AuIn4Pd(1 0 1) surface [P4/mmm], film 14.9 angstroms in thickness by DFT-PBEsol -> WF 4.11 eV
PdSn4(1 0 1) surface [P4/nbm], film 8.5 angstroms in thickness by HISS -> WF 4.32 eV
Ca3Mg4Sc(1 1 0) surface [P4/mmm], film 13.4 angstroms in thickness by DFT (r2SCAN) -> WF 3.26 eV
LaFeSn3 [I4mm], (100) surface, 9.3 Å film by vdW-DF2 -> WF 4.31 eV
HfMgNiZn(1 1 0) surface [F-43m], film 8.9 angstroms in thickness by DFT-PBEsol -> WF 4.08 eV
HfTa2Nb2, (0001) film, about 10 Å thick (on the ordered crystal's own axes), with Ti for the outermost Ta by rev-vdW-DF2 -> WF 3.82 eV
CaInN, (100) slab, about 11 Å thick, orientation given in the ordered crystal's axes, with silver in place of the outermost indium by DFT-PBEsol -> WF 3.38 eV
La4HfAs5 [I4], (100) surface, 4.7 Å film by optB88-vdW -> WF 3.01 eV
Pd6Sb2Si(10-10) surface [P-62m], film 12.1 angstroms in thickness by r2SCAN+SOC -> WF 4.63 eV
In2Rh(1 1 1) surface [Fm-3m], film 10.9 angstroms in thickness by DFT (r2SCAN) -> WF 4.13 eV
Ga2Ti, (001) slab, ca. 12 Å thick, outermost gallium exchanged for indium by DFT (r2SCAN) -> WF 3.95 eV
MnFeSn4 [I422], (100) surface, 9.7 Å film by HISS (remark: doubtful) -> WF 4.35 eV